Simulation summary

Sc8Au6InGa (space group C2/m) was studied in PBEsol, where its formation energy equals -0.76 eV per atom. Within HSE06, Ta3ZrC3Si (space group R3m) (remark: doubtful: it includes the strain energy of another functional's geometry) is found to have a formation energy of -0.68 eV per atom. Within LDA, SnZnLi2 (space group F-43m) is found to have a formation energy of -0.38 eV per atom. Within SOGGA, ZnTa2Br6 (space group C2/m) (remark: doubtful: it includes the strain energy of another functional's geometry) is found to have a formation energy of -0.79 eV per atom. Sc3Te2S2 (space group C2/m) was studied in MACE-MPA-0 (machine-learned potential), where its formation energy equals -1.57 eV per atom. Within PBEsol, Zr6Si2BC (space group C2/m) is found to have a formation energy of -0.78 eV per atom. In experiments on CdAl2O4 (phase not stated), the formation enthalpy is -458.8 kcal/mol (298 K). CdAl2O4 (cadmium aluminate) (space group P-42m) was studied in HSE06 (remark: doubtful: it includes the strain energy of another functional's geometry), where its formation energy equals -2.48 eV per atom. CuCo3Se4S4 (space group C2/m) was studied in rVV10, where its formation energy equals -0.30 eV per atom.